First-principles data

trigonal ordered GaTe0.25Se0.5S0.25 in P3m1, #156 was studied in r2SCAN+D4, where its E_f equals -0.6 eV per atom.

Within PW91, cubic Cu-Pd-Ni-Ga compound CuPdNiGa in F-43m, #216 is found to have an E_f of -0.3 eV per atom.

Within PBE+U, tetragonal Gd-Cu-Zn compound Gd6Cu7Zn16 in I-42m, #121 is found to have an E_f of -0.3 eV per atom.

Within LDA, trigonal MgGeN2 (magnesium germanium nitride) in P3m1, #156 is found to have an E_f of -0.7 eV per atom.

monoclinic Si3Ge8C in Pm, #6 was studied in PBE+D3, where its E_f equals 0.2 eV per atom.

Within LDA, rhombohedral GeIn2Te4 in R-3m, #166 is found to have an E_f of -0.1 eV per atom.

Within PW91, tetragonal ordered Cd0.25Zn0.75Se0.25Te0.75 in P4/mmm, #123 is found to have an E_f of -0.2 eV per atom.

tetragonal lead manganese zinc oxide (Pb2MnZnO4) in P4/mmm, #123 was studied in vdW-DF-C09 (remark: not the ground state; doubtful: it includes the strain energy of another functional's geometry), where its E_f equals -1.2 eV per atom.